Simulation summary

With PBE+D3(BJ), we obtain for a 2D sheet of NaO₄TiW [P3m1] (1-layer-thick film) an average nearest-neighbor distance of 2.071 Å, a vertical distance between the top and bottom atoms of 8.081 Å and a lattice parameter a of 2.887 Å. Calculations on a (110)-oriented surface of HfN₃Zr₂ [I4/mmm] (4.6 Å thick film) with GGA-PBE yield an average nearest-neighbor distance of 2.215 Å, a slab thickness between the outermost nuclei of 2.438 Å and a closest atom–atom distance of 2.135 Å. With GGA-PBE, we obtain for a (112̄0)-oriented surface of LiPt [P6̄m2] (5.5 Å thick film) an average nearest-neighbor distance of 2.629 Å, a slab thickness between the outermost nuclei of 4.765 Å and a closest atom–atom distance of 2.552 Å. With GGA-PBEsol, we obtain for the (0001) surface of TaGe2 [P6222] (4.5 Å film) an average nearest-neighbor distance of 2.618 Å, a slab thickness between the outermost nuclei of 2.532 Å and a closest atom–atom distance of 2.618 Å. With GGA-PBE, we obtain for the (110) surface of zinc-blende GaP [F-43m] (7.8 Å film) an average nearest-neighbor distance of 2.357 Å, a slab thickness between the outermost nuclei of 6.277 Å and a closest atom–atom distance of 2.344 Å. Calculations on a (101)-oriented surface of As₂Co₂Sr [I4/mmm] (3.7 Å thick film) with GGA-PBEsol yield an average nearest-neighbor distance of 2.415 Å, a slab thickness between the outermost nuclei of 2.828 Å and a closest atom–atom distance of 2.252 Å. With GGA-PBEsol, we obtain for a (112̄0)-oriented surface of CNTi₂ [R3̄m] (7.5 Å thick film) an average nearest-neighbor distance of 2.043 Å, a slab thickness between the outermost nuclei of 6.066 Å and a closest atom–atom distance of 1.982 Å. Calculations on a (112̄0)-oriented surface of ordered Cd₀.₅Hg₀.₅Se₀.₅Te₀.₅ [R3m] (8.9 Å thick film) with GGA-PBEsol yield an average nearest-neighbor distance of 2.649 Å, a slab thickness between the outermost nuclei of 7.548 Å and a closest atom–atom distance of 2.592 Å. With GGA-PBEsol, we obtain for a (001)-oriented surface of ordered Hf₀.₅Ti₀.₅O₂ [C2/m] (14.5 Å thick film) an average nearest-neighbor distance of 1.931 Å, a slab thickness between the outermost nuclei of 13.05 Å and a closest atom–atom distance of 1.803 Å. Calculations on a 2D sheet of ordered Sn₀.₅Ge₀.₅STe₀.₂₅Se₀.₇₅ with GGA-PBE yield an average nearest-neighbor distance of 2.565 Å, a vertical distance between the top and bottom atoms of 3.427 Å, a lattice parameter a of 3.665 Å, a b lattice parameter of 12.82 Å, an average bond length from Se to its 3 closest atoms of 2.636 Å and an average bond length from Te to its 3 closest atoms of 2.876 Å. With GGA-PBE, we obtain for a (010)-oriented surface of BrLaSe [Pnma] (9.0 Å thick film) an average nearest-neighbor distance of 2.924 Å, a slab thickness between the outermost nuclei of 9.596 Å and a closest atom–atom distance of 2.851 Å. With GGA-PBEsol, we obtain for the (10-10) surface of L11 PtCu [R-3m] (3.9 Å film) an average nearest-neighbor distance of 2.531 Å, a slab thickness between the outermost nuclei of 2.348 Å and a closest atom–atom distance of 2.502 Å. With GGA-PBEsol, we obtain for a (110)-oriented surface of AgAu₅ [C2/m] (8.2 Å thick film) an average nearest-neighbor distance of 2.763 Å, a slab thickness between the outermost nuclei of 6.934 Å and a closest atom–atom distance of 2.740 Å. Calculations on a (100) film of Hf4PtCd (about 12 Å thick ({001} on the underlying tetragonal axes), with Zr for the outermost Hf) with GGA-PBE yield an average nearest-neighbor distance of 2.877 Å, a vertical distance between the top and bottom atoms of 9.476 Å and a substituent–host NN distance in the slab of 2.946 Å. Calculations on the (11-20) surface of TiW3Al2C2 [P3m1] (4.5 Å film) with GGA-PBEsol yield an average nearest-neighbor distance of 2.195 Å, a slab thickness between the outermost nuclei of 3.264 Å and a closest atom–atom distance of 1.984 Å. Calculations on a 2D sheet of AlGaO₃ [R3m] (number of layers: 2) with PBE+D3(BJ) yield an average nearest-neighbor distance of 1.835 Å, a vertical distance between the top and bottom atoms of 11.40 Å and a mean interlayer spacing ⟨d⟩ of 6.959 Å. Calculations on a (100)-oriented surface of ordered InAs₀.₅Sb₀.₅ [Pmn2₁] (6.8 Å thick film) with GGA-PBE yield an average nearest-neighbor distance of 2.724 Å, a slab thickness between the outermost nuclei of 5.247 Å and a closest atom–atom distance of 2.658 Å. With GGA-PBE, we obtain for a (110)-oriented surface of AlV [P4/mmm] (15.1 Å thick film) an average nearest-neighbor distance of 2.641 Å, a slab thickness between the outermost nuclei of 13.34 Å and a closest atom–atom distance of 2.559 Å. Calculations on the (001) surface of pyrite-type NiS2 [Pa-3] (8.3 Å film) with GGA-PBEsol yield an average nearest-neighbor distance of 2.158 Å, a slab thickness between the outermost nuclei of 6.852 Å and a closest atom–atom distance of 2.093 Å. With GGA-PBE, we obtain for a (112̄0)-oriented surface of AgAl [R3̄m] (8.9 Å thick film) an average nearest-neighbor distance of 2.755 Å, a slab thickness between the outermost nuclei of 7.373 Å and a closest atom–atom distance of 2.698 Å. With GGA-PBE, we obtain for a (112̄0)-oriented surface of Co₂Cu₂Ni₃ [R3m] (6.2 Å thick film) an average nearest-neighbor distance of 2.404 Å, a slab thickness between the outermost nuclei of 5.034 Å and a closest atom–atom distance of 2.320 Å. Calculations on the (010) surface of CaF2 [Pmc21] (16.7 Å film) with r²SCAN yield an average nearest-neighbor distance of 2.252 Å, a slab thickness between the outermost nuclei of 15.27 Å and a closest atom–atom distance of 2.120 Å. With GGA-PBEsol, we obtain for a (100)-oriented surface of CdNa₂SnTe₄ [I4̄2m] (12.3 Å thick film) an average nearest-neighbor distance of 2.926 Å, a slab thickness between the outermost nuclei of 11.45 Å and a closest atom–atom distance of 2.758 Å. With GGA-PBE, we obtain for a (110)-oriented surface of monoclinic Ni₃Se₄ (10.4 Å thick film) an average nearest-neighbor distance of 2.352 Å, a slab thickness between the outermost nuclei of 9.149 Å and a closest atom–atom distance of 2.287 Å. With rev-vdW-DF2, we obtain for a 2D sheet of AsBrCr [P3m1] (1-layer-thick film) an average nearest-neighbor distance of 2.478 Å, a vertical distance between the top and bottom atoms of 2.744 Å and a lattice parameter a of 3.656 Å. With GGA-PBEsol, we obtain for a (100)-oriented surface of As₂NiTe₂Zn [Pmn2₁] (6.5 Å thick film) an average nearest-neighbor distance of 2.416 Å, a slab thickness between the outermost nuclei of 4.696 Å and a closest atom–atom distance of 2.282 Å. With GGA-PBE, we obtain for the (110) surface of WMoN2 [I4mm] (8.0 Å film) an average nearest-neighbor distance of 2.018 Å, a slab thickness between the outermost nuclei of 6.265 Å and a closest atom–atom distance of 1.978 Å. With GGA-PBEsol, we obtain for a (010)-oriented surface of Si₄TiV [Amm2] (6.9 Å thick film) an average nearest-neighbor distance of 2.446 Å, a slab thickness between the outermost nuclei of 5.581 Å and a closest atom–atom distance of 2.384 Å. With GGA-PBEsol, we obtain for the (11-20) surface of Hg2STe [R3m] (4.4 Å film) an average nearest-neighbor distance of 2.549 Å, a slab thickness between the outermost nuclei of 3.025 Å and a closest atom–atom distance of 2.471 Å. With GGA-PBEsol, we obtain for a 2D sheet of ordered In₀.₅Ga₀.₅Se₀.₇₅S₀.₂₅ an average nearest-neighbor distance of 2.511 Å, a vertical distance between the top and bottom atoms of 5.142 Å, a lattice parameter a of 3.819 Å, a b lattice parameter of 6.610 Å, an average bond length from S to its 3 closest atoms of 2.404 Å and an average bond length from Se to its 3 closest atoms of 2.568 Å. Calculations on a (001)-oriented surface of Mg₂Zn [C2/m] (21.3 Å thick film) with GGA-PBEsol yield an average nearest-neighbor distance of 2.750 Å, a slab thickness between the outermost nuclei of 19.75 Å and a closest atom–atom distance of 2.600 Å. With GGA-PBE, we obtain for the (001) surface of CuP2 [P21/c] (10.5 Å film) an average nearest-neighbor distance of 2.226 Å, a slab thickness between the outermost nuclei of 9.377 Å and a closest atom–atom distance of 2.159 Å.